Calculated properties

## Pd6GeSi2 (P-62m), (10-10) surface, 5.7 Å film
optB88-vdW results
work function: 4.80 eV

## HfSn3C4 (P-43m), neutral O interstitial, 32-atom cell, from the pure elements
MACE-MPA-0 (machine-learned potential) results
defect formation energy: -2.49 eV

## Heusler MnCo2Sb (Fm-3m), (110)-oriented surface, 8.4 Å thick
r2SCAN+rVV10 results
remark: doubtful: it includes the strain energy of another functional's geometry
surface energy: 1.95 J/m2

## Ga2AlP2As (I-4m2), (100)-oriented surface, 3.9 Å thick
PBEsol results
surface energy: 0.69 J/m2

## RbNa3Mg4F12 (Im-3m)
PBE results
mean electron mass: 0.54 m_e

## molybdenum(IV) telluride (MoTe2) (P2_1/m), two-dimensional structure, 1 monolayer
rev-vdW-DF2 results
density of states within about 0.2 eV of the Fermi level: 0.251 states/eV per atom

## AuSn3 (P4/mmm), (110)-oriented surface, 8.4 Å thick
PBEsol results
work function: 4.36 eV

## Ga4Al4Si3GeO20 (P1)
r2SCAN results
hole mass (harmonic mean over directions): 2.550 m_e
energy of mixing from GaAlGeO5 and GaAlSiO5 in the Pc structure: 1.715 meV/atom

## SbVSe4 (Imma), (110)-oriented surface, 7.7 Å thick
PBE results
remark: doubtful
density of states within about 0.2 eV of the Fermi level: 0.390 states/eV per atom

## galena (lead monosulfide), (110)-oriented surface, 4.3 Å thick
r2SCAN results
ionization energy: 5.02 eV
experiment: PbS (Fm-3m): ionisation energy 5 eV (photoemission threshold)

## ordered Sn0.5Ge0.5O2, (100) thin film, approximately 10 Å in thickness, {110}-oriented in the parent tetragonal frame, tellurium in place of the outermost oxygen
PBE+D3(BJ) results
calculated band gap: 0.00 eV

## ordered Mg0.5Zn0.5O (P3m1), neutral missing zinc atom (VZn) (site 1 of 3), supercell of 36 atoms
LDA results
remark: doubtful: the moment doesn't fit the electron count, so bands are partly filled on this k-mesh
net spin moment of the cell: 1.75 μB
largest spin moment on one atom: 0.275 μB

## zirconium sulfocarbide MAX phase, silicon replacing carbon (SiC), site fraction 1/8
PET-OMat-S (machine-learned potential) results
substitution energy: 2.18 eV

## Sc5InN6 (P-3m1), neutral lithium interstitial defect (Li_i), relative to the pure elements, supercell of 36 atoms
SevenNet-l3i5 (machine-learned potential) results
defect formation energy: 2.01 eV

## ZnGeCSe (R3m), (11-20)-oriented surface, 7.1 Å thick
PBE results
calculated band gap: 0.65 eV

## Ba2LaCu3O6 (P4/mmm), rubidium replacing barium (RbBa), site fraction 1/4
vdW-DF2 results
substitution energy: 3.58 eV

## 1T-PtSSe, two-dimensional structure, 1 monolayer
rev-vdW-DF2 results
remark: doubtful
electron affinity: 4.97 eV

## cubic zirconium oxide sulfide, antimony replacing sulfur (SbS), site fraction 1/8
MACE-MPA-0 (machine-learned potential) results
substitution energy: 3.80 eV

## B19 TiPt (Pmma), (100)-oriented surface, 11.4 Å thick
r2SCAN results
remark: doubtful: it includes the strain energy of another functional's geometry
surface energy: 1.94 J/m2

## Y4AsO4Cl (P2/m), neutral Y vacancy (site 2 of 2), 30-atom cell
PBE results
mean outward shift of the defect site's first shell of neighbours: 0.327 Å
largest shift of a host atom: 0.764 Å

## Li2F (P-3m1), oxygen replacing fluorine (OF), site fraction 1/9
PBE results
density of states within about 0.4 eV of the Fermi level: 0.122 states/eV per atom

## Sr2TiSnO6 (I4/m), (100)-oriented surface, 8.4 Å thick
PBEsol+U results
remark: doubtful: it includes the strain energy of another functional's geometry
surface energy: 1.33 J/m2

## fluorite-type cobalt disilicide, (111)-oriented surface, 9.2 Å thick
PBEsol results
mean distance to the nearest neighbour: 2.285 Å
distance between the film's outermost nuclei: 7.509 Å
shortest distance between two atoms: 2.266 Å

## ordered GaSe0.875S0.125 (P1), neutral missing gallium atom (VGa) (site 7 of 8), relative to the pure elements, supercell of 32 atoms
MS2 results
remark: doubtful: it includes the strain energy of another functional's geometry
defect formation energy: 2.31 eV

## Si2CGe (R3m)
PBE results
lattice constant a: 3.433 Å
lattice constant c: 18.07 Å
density: 3.803 g/cm³
mean distance to the nearest neighbour: 2.047 Å
shortest distance between two atoms: 1.917 Å

## Ti4Mo2AlSn (R-3m), neutral antisite aluminum on the tin sublattice (AlSn), supercell of 32 atoms
PBE results
density of states within about 0.4 eV of the Fermi level: 0.645 states/eV per atom

## indium monobismuthide (InBi) (P4/nmm), (100)-oriented surface, 12.4 Å thick
AM05 results
work function: 3.93 eV

## BaSr3S4 (Pm-3m)
LDA results
mean electron mass: 0.42 m_e

## InAlPSb (P3m1), (11-20)-oriented surface, 8.5 Å thick
PBEsol results
ionization energy: 4.92 eV

## ordered Sn0.0625Ge0.0625Si0.875 (P-42m), gallium replacing silicon (GaSi) (site 5 of 5), site fraction 1/28
PBEsol results
substitution energy: 0.53 eV

## GeSi2 (P1)
PBEsol results
calculated widest gap near the Fermi level: 0.375 eV
calculated gap between filled and empty levels: 0.375 eV

## SeS (P2), neutral Se vacancy (next to 2 S), 24-atom cell
LDA results
remark: doubtful
calculated widest gap near the Fermi level: 0.648 eV
calculated gap between filled and empty levels: 0.000 eV